DFT (LDA) predicts that CO2 (Pa-3) has an electron effective mass of 0.74 m_e.

DFT-r2SCAN predicts that LiYTi2O6 (R3) (remark: doubtful) has an electron effective mass of 2.62 m_e.

DFT (LDA) gives CSe₂ (P4₂/mnm) (remark: doubtful) an electron effective mass of 1.39 m_e.

SCAN gives LaLuAl₂O₆ (R32) an electron effective mass of 1.46 m_e.

DFT-r2SCAN gives Ga₄AlN₂As₃ (Imm2) an electron effective mass of 0.07 m_e.

DFT-PBEsol predicts that Mg2YSbO6 (R3) (+1.2% shear strain between [0001] and [1-100]) has an electron effective mass of 0.43 m_e.

DFT-PBEsol gives Li₄OBr₂ (I4/mmm) (+1% biaxial strain in the (110) plane) an electron effective mass of 0.42 m_e.

DFT-r2SCAN predicts that ordered CaI₁.₅Br₀.₅ (P3̄m1) (remark: doubtful: two programs disagree under PBEsol) has an electron effective mass of 0.41 m_e.